Formula & Space group & Case & Method & Result \\
\hline
tetragonal Ga$_{2}$CuPtY & P4/nmm, #129 & $\mathrm{Pd_{Pt}}$ defect, substituted fraction x = 1/6 & DFT-r2SCAN & N(E) within ~0.4 eV of E$_{F}$ 0.463 states/eV per atom \\
trigonal Bi$_{2}$Zr$_{6}$As & P31m, #157 & $\mathrm{In_{Bi}}$ defect, substituted fraction x = 1/6 & OFR2 & N(E) within ~0.4 eV of E$_{F}$ 0.732 states/eV per atom \\
tetragonal AlIr$_{2}$TaSr & I$\bar{4}$m2, #119 & neutral $\mathrm{Al_{Ir}}$ defect, 25-atom supercell & DFT-HSE06 & N(E) within ~0.4 eV of E$_{F}$ 0.527 states/eV per atom \\
monoclinic AuNiTe$_{4}$ & P2/m, #10 & $\mathrm{As_{Au}}$ defect, substituted fraction x = 1/4 & r2SCAN+rVV10+SOC & N(E) within ~0.4 eV of E$_{F}$ 0.501 states/eV per atom \\
Ir4Ga3Al & P4/mmm & neutral Ir-on-Ga antisite (site 1 of 2), 32-atom cell & HSE03 & N(E) within ~0.4 eV of E$_{F}$ 0.239 states/eV per atom \\
tetragonal Cu$_{2}$Pt$_{9}$Cr & P4/mmm, #123 & - & GAM & N(E) within ~0.4 eV of E$_{F}$ 1.031 states/eV per atom; spin polarisation in the vicinity of the Fermi level 18.82 %; maximum atom-resolved spin moment 2.926 μ_B \\
tetragonal AlCu$_{3}$Ti$_{4}$ & P4mm, #99 & $\mathrm{Nb_{Ti}}$ defect (site 2 of 4), substituted fraction x = 1/16 & r2SCAN+SOC & N(E) within ~0.4 eV of E$_{F}$ 0.535 states/eV per atom \\
Zr2WTiTe8 & C2/m & - & DFT (LDA) & N(E) within ~0.4 eV of E$_{F}$ 0.580 states/eV per atom \\